At the r²SCAN level, C40 NbSi2 (P6222) (slab: large) (remark: −0.14 eV and −0.15 eV on other faces) shows an adsorption energy of H by r2SCAN of -0.38 eV.
At the r²SCAN level, ZrBi2 (Pnma) (slab: large) shows an adsorption energy of H by r2SCAN of -0.62 eV, an adsorption energy of N by r2SCAN of -1.65 eV and an adsorption energy of H less that of N by r2SCAN of 1.03 eV.
According to r²SCAN, a Co2NiSn3(001) slab (Cmmm) has an adsorption energy of H by r2SCAN of -0.76 eV.
At the r²SCAN level, Sc3Hf2N5 (C2/m) shows an adsorption energy of H by r2SCAN of -0.31 eV.
At the r²SCAN level, a Ni3GaSb(11-20) slab (P-6m2) (slab: large) shows an adsorption energy of H by r2SCAN of -0.71 eV.
According to r²SCAN, the (111) surface of ZrBr3 (Fddd) has an adsorption energy of H by r2SCAN of -0.17 eV.
According to r²SCAN, a Ni3Pd7(11-2) slab (C2/m) has an adsorption energy of H by r2SCAN of -0.50 eV, an adsorption energy of O by r2SCAN of 0.48 eV and an adsorption energy of H less that of O by r2SCAN of -0.98 eV.
At the r²SCAN level, an YAlC(010) slab (Cmcm) (slab: large) shows an adsorption energy of H by r2SCAN of -0.98 eV.
At the r²SCAN level, the (0001) surface of Pd6Pt3AsTe17 (P3m1) (slab: large) shows an adsorption energy of H by r2SCAN of -0.13 eV, an adsorption energy of S by r2SCAN of 0.11 eV and an adsorption energy of H less that of S by r2SCAN of -0.24 eV.
At the r²SCAN level, a Ti7MoN8(100) slab (Fm-3m) shows an adsorption energy of H by r2SCAN of -0.51 eV, an adsorption energy of N by r2SCAN of -0.62 eV and an adsorption energy of H less that of N by r2SCAN of 0.11 eV.
At the r²SCAN level, the (0001) surface of WNi6In (P-3m1) (slab: large) shows an adsorption energy of H by r2SCAN of -0.58 eV, an adsorption energy of Cl by r2SCAN of -1.15 eV and an adsorption energy of H less that of Cl by r2SCAN of 0.57 eV.
According to r²SCAN, a TiGeSi(010) slab (Cmcm) (slab: large) has an adsorption energy of H by r2SCAN of -0.01 eV, an adsorption energy of Cl by r2SCAN of -0.90 eV and an adsorption energy of H less that of Cl by r2SCAN of 0.89 eV.
At the r²SCAN level, a MnAl2B(001) slab (Pmmm) (slab: large) shows an adsorption energy of H by r2SCAN of -0.01 eV, an adsorption energy of N by r2SCAN of -1.74 eV and an adsorption energy of H less that of N by r2SCAN of 1.73 eV.
According to r²SCAN, a HfCuSi(210) slab (Pnma) (slab: large) has an adsorption energy of H by r2SCAN of -0.57 eV.
At the r²SCAN level, Ni4Pt4Cu3In4Sn4 (Amm2) (slab: large) shows an adsorption energy of H by r2SCAN of -0.44 eV, an adsorption energy of CH3 by r2SCAN of 0.41 eV and an adsorption energy of H less that of CH3 by r2SCAN of -0.85 eV.
According to r²SCAN, a RhPdBi6(001) slab (Pmmn) (slab: large) has an adsorption energy of H by r2SCAN of 0.17 eV, an adsorption energy of CO by r2SCAN of -0.69 eV and an adsorption energy of H less that of CO by r2SCAN of 0.86 eV.
According to r²SCAN, a NiAu2Tl3Bi3(10-10) slab (P-62m) (slab: large) has an adsorption energy of H by r2SCAN of 0.26 eV, an adsorption energy of CO by r2SCAN of -0.56 eV and an adsorption energy of H less that of CO by r2SCAN of 0.81 eV.
According to r²SCAN, a FePd3Cd(010) slab (Cmmm) (slab: large) has an adsorption energy of H by r2SCAN of -0.09 eV, an adsorption energy of O by r2SCAN of 1.59 eV and an adsorption energy of H less that of O by r2SCAN of -1.68 eV.
According to r²SCAN, a L12 Pd3Pb(111) slab (slab: large) has an adsorption energy of H by r2SCAN of -0.76 eV, an adsorption energy of S by r2SCAN of -1.06 eV and an adsorption energy of H less that of S by r2SCAN of 0.31 eV.
At the r²SCAN level, the (0001) surface of Zr8O3N6 (R-3m) (slab: large) shows an adsorption energy of H by r2SCAN of 1.09 eV.
According to r²SCAN, YNi3Cu2 (P6/mmm) (slab: large) has an adsorption energy of H by r2SCAN of -0.83 eV and an adsorption energy of H less that of N by r2SCAN of 0.35 eV.
At the r²SCAN level, an InRhO4(11-1) slab (P21/c) (slab: large) shows an adsorption energy of H by r2SCAN of -2.16 eV.
At the r²SCAN level, the (113) surface of Hf3AlSi2 (Cmcm) (slab: large) shows an adsorption energy of H by r2SCAN of -0.82 eV, an adsorption energy of N by r2SCAN of -2.13 eV and an adsorption energy of H less that of N by r2SCAN of 1.32 eV.
According to r²SCAN, a TlV8Se14S2(001) slab (Pm) has an adsorption energy of H by r2SCAN of -0.35 eV and an adsorption energy of OH by r2SCAN of 0.81 eV.
According to r²SCAN, a B35 CoSn(0001) slab (slab: large) has an adsorption energy of H by r2SCAN of -1.00 eV, an adsorption energy of S by r2SCAN of -1.98 eV and an adsorption energy of H less that of S by r2SCAN of 0.98 eV.
At the r²SCAN level, the (0001) surface of CrRh2Ir4 (P-31m) (slab: large) shows an adsorption energy of H by r2SCAN of -0.56 eV, an adsorption energy of O by r2SCAN of 0.24 eV and an adsorption energy of H less that of O by r2SCAN of -0.80 eV.
At the r²SCAN level, a NaCu3Ti4O12(100) slab (Im-3) (slab: large) shows an adsorption energy of H by r2SCAN of -2.28 eV.
According to r²SCAN, a Ni3InC(130) slab (Cmcm) has an adsorption energy of H by r2SCAN of -0.35 eV.
According to r²SCAN, the (0001) surface of Pd2Ti4N3 (P-3m1) (slab: large) has an adsorption energy of H by r2SCAN of -0.22 eV, an adsorption energy of OH by r2SCAN of 0.34 eV and an adsorption energy of H less that of OH by r2SCAN of -0.56 eV.
According to r²SCAN, the (0001) face of MoGe2 (molybdenum digermanide) (P6222) (slab: large) has an adsorption energy of H by r2SCAN of -0.38 eV, an adsorption energy of S by r2SCAN of -1.40 eV and an adsorption energy of H less that of S by r2SCAN of 1.02 eV.
According to r²SCAN, a TiSiSe(001) slab (P4/nmm) (slab: large) has an adsorption energy of H by r2SCAN of 0.81 eV.
At the r²SCAN level, the (111) face of austenite (iron) shows an adsorption energy of H by r2SCAN of -0.79 eV, an adsorption energy of CO by r2SCAN of -1.84 eV and an adsorption energy of H less that of CO by r2SCAN of 1.05 eV.